Formula & Symmetry & System & measured & Functional & Remark & Result \\
\hline
NbPO5 & P4/nmm & Ge substituting for P, 1 in 4 & - & HSE03 & doubtful: the moment doesn't fit the electron count, so bands are partly filled on this k-mesh & calculated maximum bandgap in the neighbourhood of the Fermi energy 4.531 eV; calculated HOMO-LUMO energy gap ΔE$_{HL}$ 0.000 eV; total spin magnetic moment of the cell 0.756 μB; maximum site-projected spin moment 0.064 μB \\
ordered In$_{0.5}$Ga$_{0.5}$As & R3m, no. 160 & - & - & PBE+D3(BJ) & doubtful: it includes the strain energy of another functional's geometry & formation enthalpy -0.23 eV/atom \\
antimony(III) telluride (Sb$_{2}$Te$_{3}$) & R-3m, no. 166 & 2D form, 1 layer & bulk Sb2Te3 (rhombohedral, R-3m): band gap 0.3 eV & optB88-vdW & - & calculated band gap 0.82 eV \\
hafnium orthosilicate (HfSiO$_{4}$) & Cmmm, no. 65 & - & HfSiO4 (tetragonal, I41/amd): density 7 g/cm³ (298 K) & PBEsol & - & lattice parameter along the a axis 6.333 Å; b-axis length 6.515 Å; unit-cell edge length c 2.953 Å; ρ 7.376 g/cm^3; average nearest-neighbor distance 1.848 Å; shortest interatomic contact 1.765 Å \\
MnPdNiAl & P4mm, no. 99 & - & - & PET-OMat-S (machine-learned potential) & - & volume 13.5 Å³/atom \\
PbMgO$_{2}$ (100) surface & P4/nmm, no. 129 & 8.0 Å film & - & PBE & - & surface energy 0.73 J/m2 \\
θ-CuGa$_{2}$ & - & - & - & PBE & - & DOS near E$_{F}$ (about ±0.4 eV) 0.285 states/eV per atom \\
ZrNi$_{4}$Zn & F-43m, no. 216 & neutral Zr-on-Zn antisite, 24-atom cell & - & PBEsol & - & mean radial displacement of the defect's first coordination shell (positive outward) 0.021 Å; maximum displacement of a host atom from its unrelaxed position 0.107 Å \\
CSi$_{4}$ & C2/m, no. 12 & - & - & PBEsol & - & volume 15.6 Å³/atom \\
NbMo$_{3}$As$_{4}$ & Pm, no. 6 & under -1% of biaxial strain in the (001) plane (on the ordered crystal's own axes) & - & r2SCAN+D3(BJ)-ATM & - & DOS near E$_{F}$ (about ±0.4 eV) 0.530 states/eV per atom \\
ZrSiO4 & I-4m2 & (100) surface, 7.4 Å film & - & rigid-ion Morse (force field) & - & surface energy 1.66 J/m2 \\
Ca$_{3}$In$_{2}$As$_{4}$ (001) surface & Pnnm, no. 58 & 8.7 Å film & - & PBE & doubtful: it includes the strain energy of another functional's geometry & surface energy 0.74 J/m2 \\